At the a mean-field microkinetic model on RPBE//rev-vdW-DF2 (worse than guessing on published processes) level, thermal ALD of Mo on Mo(110) from MoH2(EtCp)2, then N2H4 (doses: 10 Pa for 2 s then 100 Pa for 10 s, with 5 s purges) (remark: this model missed its lab check; the precursor already loosens a ligand as it lands; the model has no sink for the precursor's carbon, so any that stays limits growth; saturation is unsure, as dense layers rebuild the surface; no growth of Mo, with solid C favoured; that may be false, as this functional puts deposition too far uphill; the precursor alone deposits more if its residues can form a compound) shows a net Mo gain per ALD cycle at a substrate temperature of 300 °C of 0.00 atoms/nm².
According to transition-state theory on r²SCAN+rVV10, RuO4 adsorbed on a full inhibitor layer of ethanethiol (bound by EtSH → C2H5S* + ½ H2; 6.3 per nm²), less one molecule per cell, on clean Ru(0001) (1.57 nm² cell) (remark: not checked against measurements; the inhibitors move aside, over an unknown barrier; with estimated vibrations) has an Arrhenius activation energy for molecular desorption (250 °C) of 3.30 eV, a log10(A_des / s⁻¹) for molecular desorption at 250 °C of 17.7, a common logarithm of k_des in s⁻¹ for the molecularly adsorbed species leaving intact at 150 °C of -21.6, a common logarithm of k_des in s⁻¹ for the molecularly adsorbed species leaving intact at 250 °C of -14.1 and a common logarithm of k_des in s⁻¹ for the molecularly adsorbed species leaving intact at 350 °C of -9.0.
At the B3LYP-D4/C-PCM with 12 explicit outer waters level, the aqueous [HfF2(OH)4]²⁻ ion (octahedral, singlet) shows an av. Hf–F bond distance of 2.083 angstrom, an average Hf–O(hydroxide) bond length of 2.100 angstrom, a total number of HBs donated to the outer solvating waters of 4 and a number of H-bonds accepted from outer-shell waters of 10.
According to transition-state theory on rev-vdW-DF2//r²SCAN+rVV10 (no better than guessing on published processes), the initial uptake of tricarbonyl(trimethylenemethane)ruthenium after the inhibitor aniline (100 Pa; a layer with a one-molecule gap in each cell wherever it stays) on bare Ru(0001) versus amorphous Si3N4 with 4.3 F and 4.3 NH per nm² (precursor at 10 Pa) (remark: this method missed its lab check on sticking probabilities; first steps on ideal surfaces, not a film's selectivity; one patch of a glass that a learned potential made; the limits are for a further step that takes 1 s or no time; the slab has a lower form; this approach missed its lab check on selectivity; uptake on Ru(0001) may be too high; uptake on fluorinated Si3N4 may be too low) has a lower limit of log10 of the uptake rate on Ru(0001) over that on fluorinated Si3N4 (250 °C) of 13.3, a lower limit of log10 of the uptake rate on Ru(0001) over that on fluorinated Si3N4 (350 °C) of 11.9, a upper limit of log10 of the uptake rate on Ru(0001) over that on fluorinated Si3N4 (250 °C) of 16.2 and a upper limit of log10 of the uptake rate on Ru(0001) over that on fluorinated Si3N4 (350 °C) of 15.1.
According to ωB97M-V/SMD//B3LYP-D4 with no outer waters, the aqueous [NbOF(OH)4]²⁻ ion (octahedral, singlet) has a Nb partial atomic charge (IAO) of 1.81 e, a F ligand charge (IAO) of -0.74 e, a mean q_IAO per OH ligand of -0.56 e, an IAO partial charge on the oxo oxygen of -0.82 e and an IAO charge on the most positive H of 0.382 e.
At the r²SCAN + Boltzmann transport with electron-phonon scattering level, Ca2 N1 (R-3m) (remark: this method missed its lab check on Hall coefficients for a constant mean free path; without dispersion, so weakly bound layers or chains may lie too far apart; so anisotropic that a polycrystal's value can lie far from the mean) shows a normal Hall coefficient at 295 K (low field along a, negative for n-type conduction) of -11.3 ×10⁻¹⁰ m³/C, a weak-field ordinary Hall constant at 295 K for a c-axis field (positive if hole-like) of -4.68 ×10⁻¹⁰ m³/C and an orientation-averaged normal Hall coefficient at 295 K (low field, negative for n-type conduction) of -9.07 ×10⁻¹⁰ m³/C.
According to r²SCAN+rVV10, one Mg atom on free-standing monolayer 1H-WSe2 with O in place of one Se of the upper face (where it lands from above) (remark: this method missed its lab check) has a height relative to the layer mid-plane (negative below) of 3.15 angstrom.
According to HSE, S on Si's site next to a vacancy of Si in diamond cubic Si (Fd-3m) (charge -1, spin 1/2, about Cs symmetry, nucleus: Si with 4 Si at 2.36 to 2.38 Å, 6.24 Å from the atom with the most spin, mean of 2 alike) (remark: sensitive to the k-mesh; rough, as it's sensitive to the k-mesh; the isotropic part lacks core polarization) has a weakest principal silicon-29 hyperfine coupling of -12.4 MHz, a middle principal silicon-29 HFC value by magnitude of -12.7 MHz and a largest-magnitude principal component of A(²⁹Si) of -18.3 MHz.
According to PBEsol on r²SCAN geometries, vacancy-assisted Co migration in Hf1 N1 (Fm-3m) (on Hf's site, paired with a vacancy of Hf) (remark: the same calculation in r2SCAN missed its lab check) has an activation energy of diffusion at a fixed vacancy concentration of 3.01 eV.
According to r²SCAN on r²SCAN+rVV10 geometries, a Br atom (bonded to 3 Cu of the surface; one of 2 alike) of reacted SnBr4 (split into Br2Sn (on Cu) and 2 × Br (on Cu)) on clean Cu(111) (coverage 1.14 per nm²) (remark: other products may be lower) has a ground-state partial charge on Br from Bader analysis of -0.47 e, a final-state Bader charge of Br, including the core-hole charge of 0.02 e, a Bader electron gain ΔN of the adsorbate in response to core ionization (overestimates the transferred charge) of 0.65 and a max–min spread in initial-state Br 3d5/2 chemical shifts among like atoms of 0.08 eV.
At the binary-encounter-Bethe (BEB) theory on Hartree-Fock orbitals with an ωB97M-V threshold level, gaseous Sn(OMe)4 (name: tetramethoxotin) (remark: not checked against measurements) shows a σ_max (total electron-impact ionization) of 20.3 Å² and an electron energy at which the ionization cross section peaks of 84 eV.
According to RPBE + defect scattering theory, Cl_Si in Os1 Si1 (Pm-3m) (remark: not checked against measurements; may not be converged with the cell's size; spin-orbit coupling would change it) has a dρ_0/dc (c → 0) of 12.6 μΩ cm per at.%.
According to B2GP-PLYP-D3(BJ)//ωB97X-D3(BJ), the gas-phase dissociative ionization e⁻ + InMe2(CH2Ph) → InMe(CH2Ph)⁺ + CH3 + 2 e⁻ (remark: not checked against measurements) has a minimum energy thermochemically required for the reaction at 0 K of 8.30 eV.
According to r²SCAN+rVV10 with HSE06 band edges + a hydrogenic model with r²SCAN's band mass, Sb on Se's site in 2H-WSe2 (P63/mmc) (remark: this method missed its lab check) has a (-/0) acceptor level above the valence band of 0.09 eV and a (-/0) acceptor level below the conduction band of 1.41 eV.
At the r²SCAN-D4/SMD//B3LYP-D4 with no outer waters level, the aqueous conversion of [VO(O2)(H2O)4]⁺ (distorted pentagonal bipyramidal, singlet, ligand bound by 2 O) to [VO(O2)(H2O)3]⁺ (pentagonal pyramidal, singlet, ligand bound by 2 O) (balanced by liquid water; ligand, in any protonation state: peroxide) (remark: not checked against measurements) shows a ΔG⦵ at 25 °C of 19.7 kJ mol⁻¹.
At the r²SCAN+rVV10 level, H_S in 1T-HfS2 shows a Bader charge of the H atom in charge state +1 of -0.65 e.
According to GGA-PBEsol, wurtzite Zn0.67Mg0.33O with Li on 4.17% of the cation sites and compensating vacancies on 2.08% of the O sites (stress-free, one quasi-random Zn30Mg16Li2O47 cell) (remark: not checked against measurements) has a vL along c at constant D of 6.54 km/s.
According to rev-vdW-DF2, a vacancy of Si in free-standing monolayer WSi2N4 (remark: a further charge may be stable) has a ground-state charge for electron chemical potential at midgap of -2 e.
At the r²SCAN level, an O atom (bonded to 2 In and 1 Ga at 1.82 to 2.15 Å) (the higher in coupling of 2 such) in amorphous indium gallium oxide with an atomic In:Ga ratio of 1:2 (defect-free, quenched sample 2) (remark: such values missed their lab check; a learned potential made the glass) shows a ¹⁷O quadrupole coupling C_Q (eQV_zz/h) of 4.83 MHz and a quadrupolar asymmetry of 0.50.
At the ωB97M-V//ωB97X-D3(BJ) level, the gas-phase dissociative ionization e⁻ + Mo(PhEt) → Mo + PhEt⁺ + 2 e⁻ (PhEt: ethylbenzene) (remark: not checked against measurements) shows a minimum energy thermochemically required for the reaction at 0 K of 9.80 eV.
According to HSE06 on r²SCAN geometries, a Zn atom (bonded to 4 O; 2.66 Å from the defect) at interstitial H (charge -1; as H on metal; nearest metals Ga at 1.6 Å, Zn at 1.8 Å, Zn at 2.5 Å, Ga at 2.6 Å and Zn at 2.7 Å) in a-InGaZnO4 (cooling rate 3 K/ps) (remark: such values missed their lab check; a learned potential made the glass; usually not the lowest form at this charge) has an electric quadrupole interaction constant C_Q(⁶⁷Zn) of -28.2 MHz.
According to ωB97X-D3(BJ), gaseous Si(OH)(OtBu)2⁻ (singlet, anion of: bis(tert-butoxo)(hydroxo)silicon) has a Hirshfeld charge on Si of 0.04 e, a q_Hirshfeld(OH) of -0.27 e, a least positive Hirshfeld charge on one tert-butoxo ligand of -0.39 e and a most positive Hirshfeld charge on one tert-butoxo ligand of -0.38 e.
According to HSE06-D3(BJ)//r²SCAN+rVV10, the reaction O-H* + MoO2Cl2 → O-MoO2Cl* + HCl at a full inhibitor layer of 1,3-diisopropylimidazol-2-ylidene (bound by IiPr + H* → C9H17N2*; 0.7 per nm²) on OH-terminated amorphous SiO2 (4.1 OH nm⁻²) (1.45 nm² cell) (remark: not checked against measurements; one patch of a glass that a learned potential made; the slab has a lower form) has a reaction energy from the separated reactants to the separated products of -0.90 eV.
According to r²SCAN, an O atom (bonded to 2 Ga and 1 Zn; 1.88 Å from the defect) at an O vacancy holding two H (charge +2; as one H on metal and a hydroxyl; the missing O was bonded to 2 Ga and 1 Zn; nearest metals Ga at 1.7 Å, Ga at 2.1 Å, Zn at 2.2 Å, Zn at 3.3 Å and Zn at 3.5 Å) in amorphous gallium zinc oxide with an atomic Ga:Zn ratio of 1:1 (remark: not checked against measurements; a learned potential made the glass; without the cell's charged background, about 0.2 eV higher per unit of positive charge; with the core hole its sign may differ) has an initial-state oxygen 1s core-electron binding energy minus its mean value in the film without defects of 0.42 eV and an O 1s binding energy shift without final-state effects, relative to the same atom in the absence of the defect of 0.35 eV.